With r2SCAN+rVV10, we obtain for TlYbCl3 in Pnma a net magnetization of 0.00 μB/atom.

Calculations on LaF3 (lanthanum fluoride) in Pnma with r2SCAN meta-GGA yield a net magnetization of 0.00 μB/atom.

With HSE06 hybrid DFT, we obtain for Na2AgHgF7 (sodium silver mercury fluoride) in Imma a net magnetization of 0.00 μB/atom.

With r2SCAN meta-GGA, we obtain for Ir2Eu2AsP in Pmc21 a net magnetization of 2.23 μB/atom.

Calculations on YNbO4 (yttrium niobium oxide) in I41/amd with r2SCAN meta-GGA yield a net magnetization of 0.00 μB/atom.

With GGA-PBE, we obtain for Mg2RbIO6 in P-31m a net magnetization of 0.00 μB/atom.

Calculations on Ca5Lu3As6 (calcium lutetium arsenide) in R3 with r2SCAN meta-GGA yield a net magnetization of 0.06 μB/atom.

With HSE06 hybrid DFT, we obtain for LaAsS in Pnma a net magnetization of 0.00 μB/atom.